Calculations on a single In adatom at a close-packed step of Mo(110) with transition-state theory on r2SCAN+rVV10 (remark: this method missed its lab check on barriers; the slab's magnetism may be an artefact) yield a single-path hop rate of a step-attached adatom along the step foot at 25 °C of 1.4e+07 s⁻¹, a single-path hop rate of a step-attached adatom along the step foot at 100 °C of 1.5e+08 s⁻¹, a single-path hop rate of a step-attached adatom along the step foot at 250 °C of 2.2e+09 s⁻¹ and a single-path hop rate of a step-attached adatom along the step foot at 400 °C of 9.8e+09 s⁻¹.

Calculations on In/Ir(111) (single adatom, B step, triangular microfacet) with transition-state theory on RPBE with r2SCAN+rVV10's prefactor (remark: the same calculation in r2SCAN+rVV10 missed its lab check on barriers) yield a single-path hop rate of a step-attached adatom along the step foot at 25 °C of 4.1e+08 s⁻¹, a single-path hop rate of a step-attached adatom along the step foot at 100 °C of 2.2e+09 s⁻¹, a single-path hop rate of a step-attached adatom along the step foot at 250 °C of 1.5e+10 s⁻¹ and a single-path hop rate of a step-attached adatom along the step foot at 400 °C of 4.2e+10 s⁻¹.

Calculations on Fe/Rh(111) (single adatom, B step, triangular microfacet) with transition-state theory on r2SCAN+rVV10 with PBEsol's prefactor (remark: this method missed its lab check on barriers; the slab's magnetism may be an artefact) yield a single-path hop rate of a step-attached adatom along the step foot at 25 °C of 54000 s⁻¹, a single-path hop rate of a step-attached adatom along the step foot at 100 °C of 1.8e+06 s⁻¹, a single-path hop rate of a step-attached adatom along the step foot at 250 °C of 1e+08 s⁻¹ and a single-path hop rate of a step-attached adatom along the step foot at 400 °C of 9.7e+08 s⁻¹.

Calculations on a single Rh adatom at a close-packed step of Au(100) with transition-state theory on PBEsol with r2SCAN+rVV10's prefactor (remark: the same calculation in r2SCAN+rVV10 missed its lab check on barriers; a lower route may have been missed; the adatom is metastable, as it's lower once it enters or rearranges the surface; functionals disagree on its spin) yield a single-path hop rate of a step-attached adatom along the step foot at 25 °C of 2.6 s⁻¹, a single-path hop rate of a step-attached adatom along the step foot at 100 °C of 720 s⁻¹, a single-path hop rate of a step-attached adatom along the step foot at 250 °C of 440000 s⁻¹ and a single-path hop rate of a step-attached adatom along the step foot at 400 °C of 1.6e+07 s⁻¹.

With transition-state theory on PBEsol with r2SCAN+rVV10's prefactor, we obtain for a single copper adatom at an A-type step, with its square microfacet, on Zn(0001) (remark: the same calculation in r2SCAN+rVV10 missed its lab check on barriers; the adatom is metastable, as it's lower once it enters or rearranges the surface) a single-path hop rate of a step-attached adatom along the step foot at 25 °C of 4.4e+06 s⁻¹, a single-path hop rate of a step-attached adatom along the step foot at 100 °C of 6.8e+07 s⁻¹, a single-path hop rate of a step-attached adatom along the step foot at 250 °C of 1.5e+09 s⁻¹ and a single-path hop rate of a step-attached adatom along the step foot at 400 °C of 8.7e+09 s⁻¹.

With transition-state theory on r2SCAN+rVV10, we obtain for Mn/Ag(111) (single adatom, B step, triangular microfacet) (remark: this method missed its lab check on barriers) a single-path hop rate of a step-attached adatom along the step foot at 25 °C of 2.1e+08 s⁻¹, a single-path hop rate of a step-attached adatom along the step foot at 100 °C of 1.3e+09 s⁻¹, a single-path hop rate of a step-attached adatom along the step foot at 250 °C of 1e+10 s⁻¹ and a single-path hop rate of a step-attached adatom along the step foot at 400 °C of 3.3e+10 s⁻¹.

With transition-state theory on RPBE with PBEsol's prefactor, we obtain for a single Rh adatom at a B step (with a triangular microfacet) of Pt(111) (remark: the same calculation in r2SCAN+rVV10 missed its lab check on barriers; functionals disagree on its spin) a single-path hop rate of a step-attached adatom along the step foot at 25 °C of 150000 s⁻¹, a single-path hop rate of a step-attached adatom along the step foot at 100 °C of 3.9e+06 s⁻¹, a single-path hop rate of a step-attached adatom along the step foot at 250 °C of 1.6e+08 s⁻¹ and a single-path hop rate of a step-attached adatom along the step foot at 400 °C of 1.3e+09 s⁻¹.

Calculations on a single platinum adatom at an A-type step, with its square microfacet, on Ru(0001) with transition-state theory on r2SCAN+rVV10 with PBEsol's prefactor (remark: this method missed its lab check on barriers; the slab's magnetism may be an artefact) yield a single-path hop rate of a step-attached adatom along the step foot at 25 °C of 0.15 s⁻¹, a single-path hop rate of a step-attached adatom along the step foot at 100 °C of 72 s⁻¹, a single-path hop rate of a step-attached adatom along the step foot at 250 °C of 84000 s⁻¹ and a single-path hop rate of a step-attached adatom along the step foot at 400 °C of 4.2e+06 s⁻¹.